Simulation summary

ordered Ba₀.₅Ca₀.₅Te (R3̄m) by DFT-HSE06 → calculated VBM–CBM gap 2.15 eV
Na₈AuSc₇O₁₆ (C2/m) by DFT-r2SCAN → calculated VBM–CBM gap 1.34 eV
K2SiSe3 (C2/m) by DFT-r2SCAN → calculated VBM–CBM gap 2.26 eV
YBr₂F (P6₃/mmc) by DFT-HSE06 → calculated VBM–CBM gap 4.95 eV
Pb₂CdO₃ (P3̄) by r²SCAN+rVV10 → calculated VBM–CBM gap 1.75 eV
Yb (Fm3̄m) by r²SCAN+rVV10 → calculated VBM–CBM gap 0.00 eV [experiment: Yb (phase not stated): band gap 0 eV (a metal, no gap)]
AcRu₂C₂ (Fddd) by DFT-r2SCAN → calculated VBM–CBM gap 0.00 eV
K6Gd4O9 (C2/m) by DFT-r2SCAN → calculated VBM–CBM gap 2.42 eV
PbP2O7 (R-3) by DFT-HSE06 → calculated VBM–CBM gap 4.18 eV
Cs2Cd2O3 (P21/m) by DFT-HSE06 → calculated VBM–CBM gap 2.33 eV
Tl₂CdCl₄ (P2₁) by DFT-HSE06 → calculated VBM–CBM gap 4.40 eV
Li₂MgCl₄ (Fd3̄m) by DFT-r2SCAN → calculated VBM–CBM gap 6.20 eV